Simulation summary

| Crystal | Space group | Method | Remark | Result |
|---|---|---|---|---|
| tetragonal NbTaHfC₃ | #99 | SOGGA | - | mean density of states in a window of roughly ±0.4 eV centred on E_F 0.295 states/eV per atom |
| Mg2Au4Se3S5 | P1 | r2SCAN+rVV10 | doubtful: it includes the strain energy of another functional's geometry | ΔE_f -0.51 eV atom⁻¹ |
| rhombohedral AlCdAsS | #160 | DFT-PBEsol | doubtful | ⟨ε_∞⟩ 7.898; polarization-averaged long-wavelength refractive index 2.810 |
| tetragonal TiCu₂Ag₂S₄ | #121 | PBE0 | - | compression modulus 56 GPa |